DFT results

formula & symmetry & system & theory & remark & result \\
\hline
clean (100) surface of TiN & - & reaction CF3C2H4SH → C3H4F3S* + H* (by S-H scission, with the H going to the surface's N), 1.16 nm² supercell, gas pressure 10 Pa & transition-state theory on rev-vdW-DF2//r²SCAN+rVV10 & this method missed its lab check on sticking probabilities; with estimated vibrations & lg(k/s⁻¹) for the reaction starting from the adsorbed state, 250 °C 12.4 \\
a-Al2O3 slab with 7.2 surface OH per nm² & - & reaction O-H* + MoO2Cl2 → O-MoO2Cl* + HCl at a full inhibitor layer of (diethylamino)trimethylsilane (bound by SiMe3(NEt2) + H* → SiC3H9* + C4H11N; 2.7 per nm²), 1.11 nm² supercell & r²SCAN+rVV10 & not checked against measurements; one patch of a glass that a learned potential made; the slab has a lower form & apparent activation energy relative to the separated reactants 0.11 eV; barrier height measured from the adsorbed state 0.71 eV; reaction energy before product desorption, relative to the separated reactants -0.38 eV; net reaction energy with reactants and products at infinite separation -0.26 eV \\
an isolated pair of neutral Cu and Rh atoms & - & lowest electronic state found, classical scattering by the repulsive part of the potential, by centre-of-mass energy & scalar-relativistic Hartree-Fock & not checked against measurements & momentum transfer cross-section σ_mt at a collision energy of 100 eV 4.05 Å²; momentum transfer cross-section σ_mt at a collision energy of 300 eV 2.53 Å²; momentum transfer cross-section σ_mt at a collision energy of 1000 eV 1.40 Å²; momentum transfer cross-section σ_mt at a collision energy of 3000 eV 0.772 Å² \\
Ce-doped t-Hf0.5Zr0.5O2 (P42/nmc, 6.25% Ce on cation sites) & - & epitaxially strained to the (001) plane of the polar phase at -2% biaxial strain, in its own lowest-energy orientation, single Hf15Zr15Ce2O64 SQS & r²SCAN+rVV10 & - & ECN(Ce) 7.7; mean bond length at Ce sites 2.279 Å; ECN(Hf) 6.7; mean bond length at Hf sites 2.134 Å; ECN(Zr) 7.0; mean bond length at Zr sites 2.154 Å \\
gaseous BaMe2 & - & name: dimethylbarium & B2GP-PLYP-D3(BJ)//ωB97X-D3(BJ) & not checked against measurements & vertical IP 6.78 eV; first adiabatic ionization energy 6.19 eV; EA (vertical) 0.49 eV; adiabatic electron affinity 0.57 eV; vertical detachment energy of the anion 0.57 eV \\
threefold-coordinated Ge with two Si and one Ge neighbours and an unpaired dangling bond, near SiO2 on relaxed Si0.25Ge0.75(001) & - & 1.4 Å into the Si0.25Ge0.75 from interface 1, total charge +1, reaction: Ge-H + H in a bond of the channel → bare Ge + H2 & r²SCAN + transition-state theory with a kT/h prefactor & one path at one site in one model; the same calculation in HSE06 missed its lab check & log10(k_rev/s⁻¹) with zero-point energy correction at 125 °C 2.5; log10(k_rev/s⁻¹) with zero-point energy correction at 400 °C 7.0 \\
ceria (cerium dioxide) & - & Mg_Ce center & r2SCAN meta-GGA & this charge state isn't settled & minimum Mg–O interatomic distance in charge state +4 2.03 Å; off-center displacement of Mg (charge state +4) 0.57 Å; minimum Mg–O interatomic distance in charge state +3 2.05 Å; off-center displacement of Mg (charge state +3) 0.48 Å; minimum Mg–O interatomic distance in charge state +1 2.03 Å; off-center displacement of Mg (charge state +1) 0.56 Å \\
gaseous AlH2I⁻ & - & doublet, anion of: dihydridoiodoaluminium & ωB97X-D3(BJ) & - & central atom–ligand distance d(Al–H) 1.623 Å; Al–I interatomic distance 2.634 Å; angle subtended at Al by two H atoms 113 degrees; θ_H-Al-I 106 degrees \\
an O vacancy holding two H in amorphous Ga-Zn oxide (Ga:Zn = 1:2) & - & mean over sites & HSE06 (relaxed in HSE06) + transition-state theory with r²SCAN prefactors & a learned potential made the glass; not checked against measurements & log10 hop frequency per second over the lowest barrier taking two H bonded to metals to H2, charge 0, 100 °C -6.7; log10 hop frequency per second over the lowest barrier taking two H bonded to metals to H2, charge 0, 250 °C -1.0; log10 hop frequency per second over the lowest barrier taking two H bonded to metals to H2, charge 0, 400 °C 2.1 \\
Mo(NtBu)2(NMe2)2 adsorbed on Si(100)-(2×1), with one OH and one H on each dimer, and every OH on the same side of the row & - & molecularly adsorbed at 0.42 per nm² & r²SCAN+rVV10 & not checked against measurements; at best metastable, as a reacted form is lower in r2SCAN+rVV10 & adsorption energy (negative if bound) -1.00 eV \\
Nb-doped antipolar o-ZrO2 (Pbca) with 12.5% Nb and 3.12% compensating vacancies, both as fractions of the cation sites & - & zero pressure, one Zr27Nb4O64 SQS & GGA-PBEsol & not checked against measurements & shortest cell edge in the pseudocubic setting 4.993 Å; second-longest pseudocubic lattice parameter 5.061 Å; max(a_pc, b_pc, c_pc) 5.229 Å \\
the gas-phase reaction SnMe3(OEt) → SnMe3(OH) + C2H4 & - & - & transition-state theory on r²SCAN-D4//PBE0-D3(BJ) & not checked against measurements & common logarithm of the unimolecular rate coefficient in the high-pressure limit (s⁻¹), 200 °C -13.2; common logarithm of the unimolecular rate coefficient in the high-pressure limit (s⁻¹), 300 °C -8.5; common logarithm of the unimolecular rate coefficient in the high-pressure limit (s⁻¹), 400 °C -5.1 \\
H2S adsorbed on AlN(0001), with NH2 on three in four of the top Al atoms and NH3 on the rest & - & coverage 1.00 per nm², intact & r²SCAN+rVV10 & not checked against measurements; the slab has an unscreened polarization field & adsorption energy (negative if bound) -0.27 eV \\
rhombohedral BTO & - & Ar_i center & HSE06 hybrid DFT & the carriers may be the host's own; a lower state may be missing; the guest may have taken a host atom's site; the host's gap is unsure; this method missed its lab check & transition level (0/2+) above E_v 2.52 eV; transition level (0/2+) below E_c 1.77 eV \\
hexagonal gallium nitride & - & W_i center & r2SCAN meta-GGA & - & minimum W–N interatomic distance in charge state +5 1.79 Å; minimum W–N interatomic distance in charge state +4 1.79 Å; minimum W–N interatomic distance in charge state +2 1.97 Å; minimum W–N interatomic distance in charge state 0 2.03 Å \\
H_i point defect near the interface of a-HfO2 on a-InGaZnO4 & - & 0.3 Å deep in the amorphous HfO2 measured from interface #1, number of bonds: 1 to O for charge +1 e, 1 to In and 1 to Zn for charge -1 e & HSE06 hybrid DFT & one site in one model; one charge is only metastable; this method missed its lab check; includes rebonding & Franck–Condon (vertical) transition level from charge 0 to +1, above E_v of a-InGaZnO4 0.65 eV; structural relaxation energy after vertical charging, q = 0 to q = +1 5.49 eV; mass-weighted distortion ΔQ (+1/0) 18.9 amu^½ Å \\
the reaction Si3H8* → SiH3SiH2* + SiH3* on Si-terminated TiSi(210) (axes b < c < a) & - & - & RPBE//rev-vdW-DF2 & it probably has a faster way to split & transition-state energy relative to the gas-phase reactant -0.61 eV \\
the aqueous cleavage of the Si-O bond of SiH2(OH)-OSiH3 (a cluster model of hydrogen silsesquioxane) by acid hydrolysis with H3O⁺ & - & 3 further explicit waters, etchant at 1 mol/L, associative path & ωB97M-V/SMD//B3LYP-D4 & this method missed its lab check; in ωB97M-V/SMD it lies below a neighboring minimum, so is no barrier from that side; probably too high, as the hydronium must stay beside the bond & G(TS1) − G(separated reactants) for Si–O bond formation with H transfer at 25 °C 78.8 kJ mol⁻¹; ΔG‡ of the second TS (Si–O scission with H transfer, 25 °C) measured from the separated reactants 76.8 kJ mol⁻¹ \\
the aqueous cleavage of the Sn-O bond of Sn(OH)2F-OSn(OH)3 (a cluster model of SnO2) by HF & - & 3 further explicit waters, etchant at 1 mol/L, a path on which the metal first binds the new group & PBE0-D3(BJ)/SMD//B3LYP-D4 & this method missed its lab check; the change with temperature is unreliable; rough, as its top isn't a saddle; the metal has fewer neighbors than in many solids, so may react far more easily than its film; the metal may hold too few waters; ωB97M-V's barriers on metals are below measured ones; forms with a further bridge, which can be much lower, were left out & common logarithm of the transition-state theory (TST) rate per bond per second in 1 molar etchant at 80 °C 5.0 \\
the reaction CH2CHC(C)O* + O* → CHCHC(C)O* + OH* on Mo(321) & - & - & rev-vdW-DF2 & - & C–H distance in the transition state, breaking bond 1.39 Å; H-O bond length in the transition state (forming bond) 1.25 Å; ν‡ (magnitude of the imaginary frequency, fixed slab) 1391 cm-1; Q_ads^TS (Bader, net) -3.12 e; E_ZPE(TS) − E_ZPE(IS) -0.18 eV \\
dissociative attachment process e + GaOI → O⁻ + GaI in the gas phase & - & - & ωB97M-V//ωB97X-D3(BJ) & not checked against measurements; unsure, as CCSD(T) disagrees & 0 K thermochemical threshold energy 1.58 eV \\
ordered Hf0.5Zr0.5O2 & Cmmm & Y_Zr center & DD-RSH-CAM & a lower state may be missing; this method missed its lab check on levels & ZPL position for electron capture by a center of charge 0 5.15 eV; E_rel (e⁻ capture at q = 0) 1.61 eV; mean phonon energy ħω for electron capture at q = 0 48 meV; lower limit on the Huang–Rhys factor for electron capture by a center of charge 0 33.2; classical energy barrier to non-radiative electron capture by the defect in charge state 0 1.95 eV; free-to-bound emission peak (radiative electron capture, initial q = 0) 3.54 eV \\
an adlayer of N(CH3)2 on Al-terminated Al3Ti(110) & - & 1.4 nm² cell & rev-vdW-DF2 & not checked against measurements & average formation energy per adsorbate at a coverage of 0.7 nm⁻², relative to gas-phase CH4, NH3 and H2 0.75 eV; average formation energy per adsorbate at a coverage of 1.4 nm⁻², relative to gas-phase CH4, NH3 and H2 0.75 eV; average formation energy per adsorbate at a coverage of 2.1 nm⁻², relative to gas-phase CH4, NH3 and H2 0.78 eV; average formation energy per adsorbate at a coverage of 2.9 nm⁻², relative to gas-phase CH4, NH3 and H2 0.83 eV; average formation energy per adsorbate at a coverage of 3.6 nm⁻², relative to gas-phase CH4, NH3 and H2 0.90 eV; average formation energy per adsorbate at a coverage of 4.3 nm⁻², relative to gas-phase CH4, NH3 and H2 0.96 eV \\
NH on hydroxylated α-quartz SiO2(0001) with 9.7 geminal (Q2) silanols per nm² & - & molecularly adsorbed at 0.70 per nm² & HSE06-D3//r²SCAN+rVV10 & the same calculation in r2SCAN+rVV10 missed its lab check; at best metastable, as a reacted form is lower in r2SCAN+rVV10 & adsorption energy (negative if bound) -0.35 eV \\
low-density amorphous structure of InGaZnO4 at 4.75 grams per cubic centimetre & - & O atom (bonded to 3 In; 3.34 Å from the defect) at an O vacancy holding one H (charge +1; as H on metal; the missing O was bonded to 2 In, 1 Ga and 1 Zn; nearest metals Ga at 2.0 Å, In at 2.0 Å, In at 2.5 Å, Zn at 2.8 Å and Zn at 3.5 Å) & r2SCAN meta-GGA & not checked against measurements; a learned potential made the glass; without the cell's charged background, about 0.2 eV higher per unit of positive charge; with the core hole its sign may differ & O 1s binding energy shift in the initial-state approximation, relative to the O mean in the pristine film -0.06 eV; O 1s binding energy shift without final-state effects, relative to the same atom in the absence of the defect 0.35 eV \\
bare Ru(0001) surface & - & (dimethylamino)dimethyl(3,3,3-trifluoropropyl)silane adsorbed, 1.01 nm² supercell & r²SCAN+rVV10 & - & Δμ_z of the cell on adsorption, with z along the outward normal and positive meaning positive end outward 0.77 e Å; adsorption-induced change in work function, ΔW -1.40 eV; zero-point correction to the adsorption energy, ΔE_ZPE -0.03 eV; harmonic entropy change of adsorption, ΔS_ads(250 °C, 1 bar) -229 J/(mol K) \\
gaseous TiCl3(OH)⁻ & - & doublet, anion of: trichloro(hydroxo)titanium & ωB97X-D3(BJ) & - & zero-point energy correction 0.438 eV; lowest harmonic vibrational frequency 82 cm-1; highest harmonic frequency ω_max 3905 cm-1 \\
Ru lattice-matched in-plane to an Au(111) substrate & - & 1 atomic layer & r²SCAN+rVV10 & - & E_vac − E_F 4.98 eV; shortest adlayer–Au(substrate) interatomic distance, first adlayer 2.78 Å; q_Bader per atom (first layer) 0.12 e; absolute value of the Hirshfeld-projected spin moment per atom, top layer 1.92 μB; d-band center of the top layer relative to the Fermi level -1.08 eV \\
LaPd2Al3 & P6/mmm & r²SCAN geometry & r²SCAN+SOC & - & ρλ along the a axis at constant λ 10.8 ×10⁻¹⁶ Ω m²; ρ₀λ product along c (constant mean free path approximation) 15.6 ×10⁻¹⁶ Ω m²; resistivity-mean free path product ρλ in the constant-λ approximation (from the orientationally averaged conductivity) 12.0 ×10⁻¹⁶ Ω m² \\
4H-SiC & P63mc & Cu on Si's site, 4H polytype, hexagonal (h) Si site, neutral, 3 unpaired electrons, averaged over directions & r²SCAN + T-matrix and Boltzmann transport & this method missed its lab check; leaves out scattering by the defect's spin or reorientation & lattice thermal conductivity κ_L (300 K, 1e17 defects/cm³) 427 W/m·K; lattice thermal conductivity at 300 K for a defect concentration of 1 × 10¹⁸ cm⁻³ 411 W/m·K; phononic thermal conductivity at 300 K with 1 × 10¹⁹ defects per cubic centimetre 340 W/m·K; κ_L at 300 K with 1 × 10²⁰ defects/cm³ 197 W/m·K \\
gas-phase ion-pair formation e⁻ + SnHEt → SnH⁻ + C2H5⁺ + e⁻ & - & - & r²SCAN-D4//ωB97X-D3(BJ) & not checked against measurements & 0 K thermochemical threshold energy 8.86 eV \\
gas-phase reaction ReO3(NH2) → ReO3 + NH2 & - & - & PBE0-D3(BJ) & not checked against measurements & bond dissociation enthalpy, ΔH_298 385.0 kJ mol⁻¹; reaction entropy ΔS_r (298 K, 1 bar) 155 J/(mol K) \\